- PN2F5 in P1: vdW-DF2 bulk modulus 16 GPa
- TlAg2BSe4 in I-4: MACE-MPA-0 (machine-learned potential) bulk modulus 49 GPa
- PbIrNb in F-43m: PBEsol bulk modulus 175 GPa
- ordered Hf0.5Ti0.5B2 in Immm: MACE-MPA-0 (machine-learned potential) bulk modulus 247 GPa
- Al2V in Cmmm: HSE12s bulk modulus 135 GPa
- Hf2CP in P63/mmc: PBEsol bulk modulus 194 GPa
- Pt3GeSi2 in C222: r2SCAN (remark: doubtful) bulk modulus 172 GPa
- NaAsS2 in R-3m: PBEsol bulk modulus 54 GPa
- In2SbBi in I-42d: PBEsol bulk modulus 39 GPa
- Ca4Pd in Pm-3m: HSE06 bulk modulus 25 GPa
- Ni2NbSi3 in P-4m2: PBEsol bulk modulus 164 GPa
- AlPS3Se in P1: PET-OMat-S+D3(BJ) (machine-learned potential) bulk modulus 27 GPa
- Mg6SSe5 in C2/m: PBEsol bulk modulus 67 GPa
- Ni2Nb3 in I4/mmm: PBEsol bulk modulus 198 GPa
- Ni2Ta3 in I4/mmm: BEEF-vdW bulk modulus 202 GPa
- TiSiO4 in I41/amd: PET-OMAD-S (machine-learned potential) bulk modulus 228 GPa
- TiV3C2P2 in P3m1: MACE-MPA-0 (machine-learned potential) bulk modulus 227 GPa
- V2TaC in Cmcm: HSE06 bulk modulus 283 GPa
- Al2MgSi2 in P-3m1: PBEsol bulk modulus 68 GPa
- CrTa7 in Cmmm: SevenNet-l3i5 (machine-learned potential) bulk modulus 195 GPa
- ordered AlP0.25As0.25Sb0.5 in R3m: PET-OMat-S+D3(BJ) (machine-learned potential) bulk modulus 63 GPa
- NbPt6Ga in P4/mmm: PBEsol bulk modulus 258 GPa
- CdPb3Te3S in Pmmm: SevenNet-l3i5 (machine-learned potential) bulk modulus 42 GPa
- PtYAs in P63mc: PBEsol bulk modulus 120 GPa
- InAu2Mg3 in P4/mmm: HSE06 bulk modulus 66 GPa
- ZnSc2GeO6 in R-3: SevenNet-0 (machine-learned potential) bulk modulus 139 GPa
- Pt3Si2 in Cmcm: PBEsol bulk modulus 222 GPa
- HgBa2Te2F2 in P-4m2: PBE0 bulk modulus 41 GPa
- NiPd2RuGe2 in P-4m2: SOGGA bulk modulus 196 GPa
- AgNi5 in Cmmm: PBEsol bulk modulus 201 GPa
- AuNi7 in Fm-3m: EAM (force field) bulk modulus 168 GPa
- CrTaNb in Imma: PBEsol bulk modulus 214 GPa